At the HSE level, Ba6Ga10Al2O23(O2) (space group P1) shows a computed least direct gap of 4.98 eV and a computed band gap with spin-orbit coupling of 4.95 eV.
According to HSE, Li2AgGaSiS5 (space group P2_1) has a computed least direct gap of 3.69 eV, a density of 3.09 g/cm³ and an energy above competing phases of -2 meV/atom.
At the r2SCAN+rVV10 level, SnIrTe (space group P2_1/c) shows a computed least direct gap of 0.63 eV.
At the HSE level, Tl2Ge2S3 (space group R-3m) shows a computed least direct gap of 0.73 eV.
According to HSE, Ag5CuB10O18 (space group P2_1) has a computed least direct gap of 3.13 eV.
According to HSE, W4Mo3As14Te14 (space group P3) has a computed least direct gap of 1.30 eV and a computed band gap with spin-orbit coupling of 0.92 eV.
According to HSE, AlRhF6 (space group P21/c) has a computed least direct gap of 3.59 eV.
According to HSE, NaMg2GaTe4 (space group Pc) has a computed least direct gap of 2.37 eV and a computed band gap with spin-orbit coupling of 2.13 eV.
At the HSE level, Mg2WMo5Se8 (space group P1) shows a computed least direct gap of 2.08 eV and a computed band gap with spin-orbit coupling of 1.88 eV.
According to HSE, SrAg2O2 (space group I4_1/amd) has a computed least direct gap of 2.66 eV and a computed band gap with spin-orbit coupling of 2.64 eV.
At the HSE level, Y3AlThGe3O14 (space group R-3m) shows a computed least direct gap of 5.61 eV and a computed band gap with spin-orbit coupling of 5.33 eV.
At the HSE level, Li2AgSc3S6 (space group P31m) shows a computed least direct gap of 3.38 eV and a computed band gap with spin-orbit coupling of 2.73 eV.
According to HSE, AgCd2AlTe4 (space group I-42m) has a computed least direct gap of 1.83 eV.
According to HSE, Hf7SnO16 (space group P1) has a computed least direct gap of 4.99 eV and a computed band gap with spin-orbit coupling of 4.99 eV.
According to HSE, SrAu2S2 (space group I4_1/amd) has a computed least direct gap of 2.42 eV and a computed band gap with spin-orbit coupling of 2.15 eV.
According to HSE, Be4GeN4 (space group P4_2/nmc) has a computed least direct gap of 4.33 eV and a computed band gap with spin-orbit coupling of 4.33 eV.